| Crystal | System | Functional | Remark | Result |
|---|---|---|---|---|
| HCOOH on Mo(321) precovered with 1.2 ethylbenzene molecules per nm² | 1.67 nm² cell, PhEt: ethylbenzene | rev-vdW-DF2 | - | shortest adsorbate-to-substrate O–Mo bond distance 2.02 angstrom; shortest adsorbate-to-substrate C–Mo bond distance 2.29 angstrom; d_max(O-C) within the adsorbate 1.46 angstrom; length of the C–H bond in the adsorbed state 1.10 angstrom; length of the O–H bond in the adsorbed state 0.99 angstrom |
| amine-functionalized monoclinic HfO2(001) bearing 3.8 bridging NH2 and 3.8 bridging OH groups per square nanometer | surface Hf atom (bonded to 6 O, and to F of the adsorbate; 1.6 Å below the adsorbate-free surface's top heavy atom) beside reacted NF3 (split into F2N (on N) and F (on Hf)), surface concentration Γ = 0.95 nm⁻² | r2SCAN ΔSCF on r2SCAN+rVV10 geometries | its lab check passed, but had no case like this; the surface is metastable, as it has a lower form; other products may be lower; less sure for a transition metal in a compound | XPS chemical shift of Hf 4f7/2 from the substrate component 0.22 eV; Hf 4f7/2 XPS shift due to initial-state effects, measured from the substrate's own peak 0.02 eV; Hf 4f7/2 final-state shift vs. the substrate line 0.20 eV |
| amorphous In-Ga-Zn oxide (In:Ga:Zn = 3:2:1) | Zn atom (bonded to 5 O at 2.01 to 2.11 Å), defect-free, quenched sample 7 | r2SCAN with semicore states | such values missed their lab check; a learned potential made the glass | ⁶⁷Zn quadrupole coupling C_Q (eQV_zz/h) 19.0 MHz |
| the gas-phase silylation Ga(CH3)3 + Si2Cl6 → Ga(SiCl3)(CH3)2 + SiCl3CH3 | - | PW6B95-D3(BJ)//ωB97X-D3(BJ) | not checked against measurements | ΔH of reaction at 298 K -57.8 kJ mol⁻¹ |